Q: What does SevenNet-l3i5 (machine-learned potential) give for tetragonal GeTiO<sub>3</sub> [P4mm]?
A: The cell volume per atom is 14 A^3/atom.

Task: estimate the LDA result for trigonal Zn<sub>2</sub>Sc<sub>2</sub>S<sub>2</sub>Se<sub>3</sub> [P-3m1].
Answer: cell volume per atom 22 A^3/atom